Nb3WO8 in Immm
functional: SCAN
mean atomic volume: 12 Å³ per atom

monoclinic Cr<sub>2</sub>FeGe<sub>2</sub>O<sub>8</sub> in P2<sub>1</sub>/c
functional: PBE+U
mean atomic volume: 12 Å³ per atom

cubic O<sub>6</sub>PbSrTi<sub>2</sub> in Fm-3m, +1% uniaxial strain along [001]
functional: r2SCAN
ρ: 6.638 g cm⁻³
average distance from each atom to its closest neighbor: 2.126 Å
shortest bond length from Sr to its first coordination sphere: 2.770 Å
maximum first-shell Sr–neighbour separation r<sub>max</sub>: 2.787 Å
avg. transverse strain ε<sub>T</sub>: -0.259 %

Pd2Ge in P63/mmc
functional: PW91
D(E) averaged from about 0.2 eV below to about 0.2 eV above E<sub>F</sub>: 0.563 states/eV per atom